Computed values

Formula & Space group & System & Theory & Remark & Substitution energy [eV] \\
\hline
2Ha-TaSe₂ & - & scandium-for-tantalum substitution, 1 out of 8 & rVV10 & doubtful: the cell isn't fully relaxed & -1.10 \\
SnGe5Si2 & I-4 & Al substituting for Sn, 1 in 5 & HSE & doubtful: it includes the strain energy of another functional's geometry & 0.34 \\
orthorhombic Ti₃Co₅ & #65 & molybdenum-for-titanium substitution (8-fold site), 1 out of 12 & r²SCAN & doubtful: it includes the strain energy of another functional's geometry & 1.24 \\
orthorhombic Pb₃O₄ & #55 & platinum-for-lead substitution (site 2 of 2), 1 out of 12 & WC & doubtful: it includes the strain energy of another functional's geometry & 2.42 \\
orthorhombic MgP₂ & #64 & tellurium-for-phosphorus substitution (4-fold site), 1 out of 24 & LDA & doubtful: it includes the strain energy of another functional's geometry & 1.36 \\
cubic HfFe₄Al & #216 & zirconium-for-hafnium substitution, 1 out of 4 & r²SCAN & - & 0.03 \\
tetragonal Zr₄CN₃ & #123 & sulfur-for-carbon substitution, 1 out of 4 & HSE & - & 0.56 \\
SrRuNiSi2 & I-4m2 & Cu substituting for Ni, 1 in 5 & r²SCAN & - & 0.95 \\
orthorhombic CrSbSe₃ & #62 & zinc-for-chromium substitution, 1 out of 8 & MACE-MPA-0 (machine-learned potential) & - & 0.36 \\
tetragonal Ca₂Zn₂In & #127 & aluminum-for-indium substitution, 1 out of 6 & GGA-PBEsol & - & 0.60 \\
tetragonal Ir₃ZnGa₂ & #123 & magnesium-for-zinc substitution, 1 out of 4 & GGA-PBEsol & - & -0.47 \\
zinc-blende GaAs & F-43m & W substituting for Ga, 1 in 16 & LDA & doubtful: it includes the strain energy of another functional's geometry & 3.94 \\
hexagonal LaZn₃N₃ & #194 & aluminum-for-zinc substitution (4-fold site), 1 out of 18 & WC & doubtful: it includes the strain energy of another functional's geometry & -1.44 \\
tetragonal ordered Hf₀.₂₅Zr₀.₇₅N & #123 & phosphorus-for-nitrogen substitution (next to 6 Zr), 1 out of 16 & SevenNet-0 (machine-learned potential) & - & 2.63 \\
tetragonal Y₅SnS₄ & #87 & selenium-for-sulfur substitution, 1 out of 12 & GGA-PBEsol & - & 0.48 \\
tetragonal SrIn₆Ga₂ & #123 & thallium-for-gallium substitution, 1 out of 8 & vdW-DF2 & doubtful: it includes the strain energy of another functional's geometry & 0.41 \\
TmPd2Sn & Fm-3m & Sb substituting for Sn, 1 in 8 & MACE-MPA-0 (machine-learned potential) & - & 0.03 \\
cubic Ta₃Zn₂N & #213 & niobium-for-tantalum substitution, 1 out of 12 & r²SCAN+SOC & - & -0.13 \\
Sn2AsTe & P-3m1 & Se substituting for Te (site 2 of 2), 1 in 9 & rev-vdW-DF2 & doubtful: it includes the strain energy of another functional's geometry & -0.27 \\
2H-YCuO₂ & - & nickel-for-copper substitution, 1 out of 8 & vdW-DF-cx & doubtful: it includes the strain energy of another functional's geometry & 0.82 \\
L12 TaCo₃ & - & beryllium-for-cobalt substitution, 1 out of 24 & SevenNet-0 (machine-learned potential) & - & 0.25 \\
orthorhombic In₃Ga₄P₆As & #44 & sulfur-for-phosphorus substitution (site 3 of 6), 1 out of 12 & TM & doubtful: it includes the strain energy of another functional's geometry & 0.39 \\
tetragonal BaAuZn₂Si & #107 & indium-for-zinc substitution, 1 out of 10 & MS-PBEl & doubtful: it includes the strain energy of another functional's geometry & -0.06 \\
monoclinic BaWO₄ & #15 & selenium-for-tungsten substitution, 1 out of 4 & AM05 & doubtful: it includes the strain energy of another functional's geometry & 5.51 \\